Calculated properties

| formula | system | method | C-Al distance of the newly formed bond in the product [Å] |
|---|---|---|---|
| α-AlF3(11-20) | ligand transfer F* + Al(CH3)3 → CH3* + AlF(CH3)2, which hands CH3 to a top Al atom (originally bonded to 5 F), 1.39 nm² cell | r²SCAN+rVV10 | 1.93 |